Compound  Space group  Case  Theory  Remark  Formation energy from the elements [eV/atom]  measured
orthorhombic ordered Ga0.2Al0.8As0.2Sb0.8  Imm2  -  vdW-DF3-opt1  doubtful: it includes the strain energy of another functional's geometry  -0.21  -
monoclinic Hg3Zn3Se2S2Te2  Cm  -  vdW-DF-C09  doubtful: it includes the strain energy of another functional's geometry  -0.36  -
rhombohedral Cs5CuSb2  R-3m  -  MACE-MPA-0+D3(BJ) (machine-learned potential)  -  -0.34  -
monoclinic Sc3Te2S2  C2/m  -  MS-PBEl  doubtful: it includes the strain energy of another functional's geometry  -1.60  -
hexagonal ZrAgAl  P-6m2  -  r2SCAN+rVV10+SOC  doubtful: it includes the strain energy of another functional's geometry  -0.33  -
InSbGeTe4  R3m  sheet, 1 layer  LDA  doubtful: it includes the strain energy of another functional's geometry  -0.11  -
monoclinic ordered Al0.75In0.25Br3  C2  -  PET-OMat-S+D3(BJ) (machine-learned potential)  -  -1.32  -
ZnCd4Se2S3  C2  -  GGA-PBEsol  -  -0.62  -
Ce2Si7  Cmmm  -  HSE06  doubtful: it includes the strain energy of another functional's geometry  -0.34  -
orthorhombic SrMgSn  Pnma  -  r²SCAN  -  -0.67  -
monoclinic Ca2SiO4  C2/c  -  WC  doubtful: it includes the strain energy of another functional's geometry  -3.10  Ca2SiO4 (phase not stated): formation enthalpy = -539 kcal/mol (298 K)
GaAl2P2Sb  Cm  -  MACE-MPA-0 (machine-learned potential)  -  -0.39  -
GaB2P2Sb  P3m1  -  r2SCAN+D4  doubtful: it includes the strain energy of another functional's geometry  -0.02  -
Ca3N2  P-3m1  -  PET-MAD-S 1.6 (machine-learned potential)  -  -0.88  Ca3N2 (Ia-3): formation enthalpy = -430 kJ/mol
tetragonal HfZrCoSi2  I-4m2  -  r²SCAN  doubtful: it includes the strain energy of another functional's geometry  -0.48  -
cubic BaSrZrTaO6  F-43m  -  RPA@r2SCAN  -  -3.31  -
monoclinic RuRh2Pt6  C2/m  -  LDA  doubtful: it includes the strain energy of another functional's geometry  0.01  -
tetragonal Ca4Cu  P-42_1c  -  GGA-PBEsol  -  0.02  -
Na2Pb2S3  C2/m  -  r²SCAN  -  -0.92  -
monoclinic Al2S3  C2/m  -  GGA-PBEsol  -  -1.08  Al2S3 (P61): formation enthalpy = -172.9 kcal/mol (298 K, combustion microbomb calorimetry)
tetragonal TaCu5  P4/mmm  -  optPBE-vdW  doubtful: it includes the strain energy of another functional's geometry  0.08  -
ThOI2  R3m  sheet, 1 layer  r2SCAN+D3(BJ)-ATM  -  -2.64  -
orthorhombic TaRu3Co2Al4  Amm2  -  BEEF-vdW  doubtful: it includes the strain energy of another functional's geometry  -0.60  -
tetragonal FePd4  I4/m  -  r²SCAN  -  -0.13  -
chalcopyrite CuGaTe2  I-42d  -  WC  doubtful: it includes the strain energy of another functional's geometry  -0.25  formation enthalpy = -168.2 kJ/mol
orthorhombic CsNa2H2F  Immm  -  GGA-PBEsol  -  -1.02  -
orthorhombic YAl  Cmcm  -  LDA  doubtful: it includes the strain energy of another functional's geometry  -0.42  -
trigonal SnPtS2Te2  P3m1  -  rev-vdW-DF2  doubtful: it includes the strain energy of another functional's geometry  -0.33  -
tetragonal La2Au3GaAl4  P-4m2  -  PET-MAD-S 1.6 (machine-learned potential)  -  -0.81  -
tetragonal VFePtPd  I-4m2  -  SevenNet-l3i5 (machine-learned potential)  -  -0.25  -
orthorhombic Cd3SSeTe  Imm2  -  WC  doubtful: it includes the strain energy of another functional's geometry  -0.50  -
SrPb3O4  Pm-3m  -  GGA-PBEsol  -  -1.45  -